Calculated properties

HfO2 (space group Pca21), La on Hf's site next to interstitial H, charge +1, spin 1/2, about C1 symmetry, nucleus: O with 3 Hf at 2.03 to 2.15 Å, 4.54 Å from the atom with the most spin by DD-PBE0 on HSE06 geometries (remark: a lower, rearranged state exists; the electron may be partly the host's own) -> ¹⁷O Fermi contact term -3.03 MHz, ¹⁷O dipolar hyperfine coupling T (A∥ = a_iso + 2T) -3.91 MHz, ¹⁷O nuclear quadrupole coupling e²Qq/h 1.48 MHz, spin density integrated over the atom's Voronoi cell 0.022 electrons
α-aluminum oxide (space group No. 167), Y_Al–Zn_Al center, charge +2, spin 3/2, about C1 symmetry, nucleus: O with 3 Al at 1.87 to 2.01 Å, 4.75 Å from the atom with the most spin by DD-PBE0 on HSE06 geometries (remark: the ground state is unsure) -> ¹⁷O Fermi contact term -16.9 MHz, ¹⁷O dipolar hyperfine coupling T (A∥ = a_iso + 2T) -38.2 MHz, ¹⁷O nuclear quadrupole coupling e²Qq/h -12.5 MHz, spin density integrated over the atom's Voronoi cell 0.721 electrons